First-principles data

crystal  space group  case  functional  remark  result
C  Fd$\bar{3}$m  $\mathrm{Be_{C}}$ center, charge 0, spin 1, about Cs symmetry, nucleus: C with 4 C at 1.50 to 1.55 Å, 1.5 Å from the atom with the most spin, mean of 2 alike, the lower in isotropic coupling's size of 2 such  DD-PBE0 on HSE06 geometries  -  A$_{iso}$(¹³C) -3.63 MHz; b(¹³C) (where A∥ = a + 2b) 1.67 MHz; spin density integrated over the atom's Voronoi cell 0.017 electrons
substitutional B at the Σ5 (310)[001] symmetric tilt grain boundary in diamond-structure Si  -  charge state q = -1, one solute per 0.94 nm² of boundary  r2SCAN meta-GGA  not checked against measurements; no finite-size charge correction  impurity segregation energy from substitutional solution in bulk silicon, energetically most favourable site (negative if bound) -0.19 eV
clean m-HfO$_2$(001)  -  reacted AlEt3 (split into C4H10Al (on Hf and O) and C2H5 (on Hf)), coverage 0.95 × 10¹⁴ cm⁻²  r2SCAN on r2SCAN+rVV10 geometries  the surface is metastable, as it has a lower form; other products may be lower  vacuum-level shift upon adsorption (vs. the adsorbate-free surface) -0.23 eV
2H-MoTe$_2$  -  $\mathrm{Ti_{i}}$ center  r2SCAN+rVV10 with HSE06 band edges  a lower state may be missing  highest thermodynamically stable charge state 2 e
reaction Ir(hfac)(CO)2* → Ir(CO)2* + hfac* on Ir(211) precovered with 5.5 H per nm²  -  1.82 nm² cell, hfac: hexafluoroacetylacetonate  rev-vdW-DF2  -  stretched Ir-O bond length in the TS geometry (bond breaking) 3.12 Å; abs(ν$_{imag}$) at the TS, rigid slab 68 cm^-1; net QTAIM charge on the adsorbate in the transition state -0.72 e; E$_{ZPE}$(TS) − E$_{ZPE}$(IS) -0.02 eV
(Ca, Hf)-codoped w-GaN with Ca on 16.7% and Hf on 16.7% of cation sites  -  (0001) film with ε$_{xx}$ = ε$_{yy}$ = +2% in the film plane, one Ga$_{32}$Ca$_8$Hf$_8$N$_{48}$ SQS supercell, all dipoles reversed together via the layered hexagonal structure  DFT-LDA  not checked against measurements  polarization reversal barrier 235.5 meV per formula unit; energy offset of the reversed-polarization state from the starting state, without dopant migration -2.9 meV per formula unit; switched charge density along c divided by two (P$_s$) 105.4 μC cm⁻²
aqueous-phase Si–N bond cleavage of Si(SiH$_3$)$_3$–NHSiH$_3$ (Si-rich nitride cluster) by OH⁻ ion  -  with 3 extra explicit water molecules and 1 M etchant, via an associative route  PBE0-D3(BJ)/SMD//B3LYP-D4  this method missed its lab check; ωB97M-V's Si-N barriers are far below those from measured etch rates  free energy of activation ΔG$_{act}$ (25 °C, max. rise from reactants or any prior minimum) 65.3 kJ mol⁻¹; log10(k$_{Eyring}$/s⁻¹) per bond at 25 °C with 1 mol/L etchant 1.4
CZr  Fm$\bar{3}$m  Ge diffusing by the vacancy mechanism, occupying the Zr lattice site, associated with a missing Zr atom  r2SCAN meta-GGA  this method missed its lab check; a lower path may be missing  activation energy of diffusion at a fixed vacancy concentration 2.01 eV
formation of In(N(CH$_3$)$_2$)F$_2$ and SiH$_3$F from InF$_3$ and SiH$_3$N(CH$_3$)$_2$ by gas-phase ligand exchange  -  -  ωB97X-D3(BJ)  -  molar reaction entropy Δ$_r$S at T = 298 K and p = 1 bar -4.8 J/(mol K)
aqueous conversion of [ReO3(C2HO4)(H2O)2] (distorted octahedral, singlet, ligand bound by 1 carboxyl O, protonated at carboxyl O) to [ReO3(C2HO4)(H2O)] (octahedral, singlet, ligand bound by 2 carboxyl O, protonated at carboxyl O)  -  balanced by liquid water; ligand, in any protonation state: oxalate  LC-ωPBE-D3(BJ)/SMD//B3LYP-D4 with no outer waters  not checked against measurements  standard Gibbs free energy change at 25 °C -16.0 kJ mol⁻¹
Al$_3$Zr  I4/mmm  D0₂₃ type, tensile loading in the [110] direction under uniaxial stress  r2SCAN meta-GGA  -  relative change in volume ΔV/V$_0$ under 15% tensile strain 9.5 %; relative change in volume ΔV/V$_0$ under 17.5% tensile strain 10.7 %; relative change in volume ΔV/V$_0$ under 20% tensile strain 11.6 %
lone CH$_4$ molecule on free-standing monolayer 1H-MoS$_2$ with a hole of one ring made by removing three Mo and three S columns  -  physically adsorbed  r2SCAN+rVV10  the well may be in a higher spin state; the molecule can also react with the sheet  maximum atomic displacement Δr$_{max}$ within the membrane 0.04 Å; total magnetic moment 0.00 μ_B
fluorinated anatase TiO$_2$ (101) slab with 10.3 F atoms per square nanometre  -  reaction TiH2* + F* + SiH4(g) → TiH3* + SiH3F(g) at a top Ti atom (originally bonded to 4 O and 2 F), 1.16 nm² slab cell  rev-vdW-DF2//r2SCAN+rVV10  not checked against measurements; a state may be metastable  reaction energy of the ligand's uptake 1.38 eV
N(ads) on Ru(10$\bar{1}$5) with an existing NH coverage of 8.9 nm⁻²  -  slab cell with a surface area of 1.35 nm²  rev-vdW-DF2  the layer rearranges into a higher form than its reference, and a lower one may exist  shortest N-Ru distance (adsorbate N, surface Ru) 1.93 Å
Hf  P63/mmc  Ag on Hf's site  r2SCAN meta-GGA  not checked against measurements  dissolution energy of Ag, referenced to bulk Ag 0.44 eV
amorphous 3:1:2 indium-gallium-zinc oxide  -  O atom (of a hydroxyl; neighbours Zn at 1.92 Å (which has 4 O), In at 2.18 Å (7 O), In at 2.57 Å (6 O); H at 0.993 Å; 0.99 Å from the defect) at an O vacancy holding two H (charge +2; as one H on metal and a hydroxyl; the missing O was bonded to 1 In and 2 Zn; nearest metals Zn at 1.9 Å, Zn at 2.0 Å, In at 2.1 Å, In at 3.3 Å and Ga at 3.4 Å)  LAK ΔSCF on r2SCAN geometries  a learned potential made the glass; without the cell's charged background, about 0.2 eV higher per unit of positive charge  O 1s binding energy relative to the average for oxygen in the defect-free film 1.40 eV
NbSi$_2$  P6$_2$22  $\mathrm{K_{Si}}$ center  optB86b-vdW on r2SCAN geometries  not checked against measurements  dissolution energy of K with elemental bulk K and Si as reference states 5.89 eV
hydrolysis of the Ti-O bond of Ti(OH)$_3$-OSi(OH)$_3$ under acidic conditions with H$_3$O⁺ in aqueous solution (cluster model of a silicate of Ti)  -  3 additional explicit water molecules, 1 M etchant, hydrolysis  ωB97M-V/SMD//B3LYP-D4  this method missed its lab check; includes the metal's uptake of water; the metal may hold too few waters; forms with a further bridge, which can be much lower, were left out  G(reactant complex) − G(separated reactants) at 25 °C -8.2 kJ mol⁻¹; transition-state Gibbs energy with respect to the separated reactants (Ti–O scission, 25 °C) 25.6 kJ mol⁻¹; ΔG(separated reactants → product complex) at 25 °C 13.1 kJ mol⁻¹
the transition state of the gas-phase ligand exchange RuCl4 + SiH2I2 → RuCl3I + SiH2ClI  -  singlet path  ωB97X-D3(BJ)  -  imaginary frequency magnitude 92 cm^-1; Σq_Hirshfeld (atoms of reactant 1) 0.01 e
outward diffusion of F at the stepped Mo(321) surface  -  the most weakly bound atom of an adsorbed layer of 10.8 F atoms/nm² (6 per cell), with the others left on the surface, from its most stable site 2.15 to 4.3 Å deep to that up to 2.15 Å deep  rev-vdW-DF2  not checked against measurements  overall activation energy (no ZPE) 0.32 eV; zero-point energy correction to the barrier -0.03 eV; rate prefactor ν at 300 °C 8.3e+12 s⁻¹
amorphous oxide of Ga and Zn in the atomic ratio 1:2  -  O atom (neighbours Ga at 1.86 Å (which has 4 O), Zn at 1.95 Å (4 O), Zn at 1.97 Å (4 O), Zn at 2.20 Å (4 O)), defect-free, melt-quenched sample 2, broadened by 1 eV, energy scale aligned to the experimental peak of ZnO  LAK with a full core hole on r2SCAN geometries  such values missed their lab check; a learned potential made the glass  photon energy at which the O K-edge absorption cross section first reaches 0.25 Mb 532.35 eV; O K-edge absorption centroid position in the 528–548 eV window 538.91 eV; O K-edge XANES peak energy (peak 1 of 3) 534.2 eV; O K-edge absorption peak energy (2nd of 3 peaks) 536.4 eV; photon energy at the 3rd of 3 O K-edge absorption maxima 544.5 eV
AlHCl adsorbed on the Al/Cu-terminated (001) surface of η2-CuAl, indexed with b < c < a  -  -  r2SCAN+rVV10//rev-vdW-DF2  the same calculation in rev-vdW-DF2 missed its lab check  formation energy with respect to solid Al and gas-phase HCl -1.91 eV
AlH$_3$F on the mixed aluminum/ruthenium-terminated RuAl (110) surface  -  -  rev-vdW-DF2  -  net QTAIM charge on the adsorbate -0.21 e; work function change upon adsorption at one adsorbate per 1.01 nm² 0.34 eV; largest harmonic frequency of the adsorbed species 1901 cm^-1
Li/P co-doped rocksalt AlN with 12.5% Li and 12.5% P on the cation sites  -  σ = 0, single SQS configuration, Al$_{36}$Li$_6$P$_6$N$_{48}$  r2SCAN+rVV10  -  effective coordination number (ECN) of N 5.2; average first-shell bond length of N 1.970 Å